Formula  Method  Remark  Result
gas-phase oxidative addition Rh(EtCp) + HF → RhH(EtCp)F  transition-state theory with Eckart tunneling on ωB97M-V//ωB97X-D3(BJ)  this method missed its lab check on rates; needs a change of spin, so may be far slower; another path, which needs no crossing of spins, may set the rate; may be far slower at low pressure  log10 of the reaction probability per collision (100 °C, singlet path, high-pressure limit) -7.5; log10 of the reaction probability per collision (200 °C, singlet path, high-pressure limit) -7.0; log10 of the reaction probability per collision (300 °C, singlet path, high-pressure limit) -6.5; log10 of the reaction probability per collision (400 °C, singlet path, high-pressure limit) -6.2
the gas-phase protolysis YCp3 + CH3OH → Y(CH3O)Cp2 + CpH  transition-state theory with Eckart tunneling on ωB97M-V//ωB97X-D3(BJ)  this method missed its lab check on rates  log10 of the reaction probability per collision (100 °C, high-pressure limit) -5.6; log10 of the reaction probability per collision (200 °C, high-pressure limit) -5.4; log10 of the reaction probability per collision (300 °C, high-pressure limit) -5.2; log10 of the reaction probability per collision (400 °C, high-pressure limit) -5.1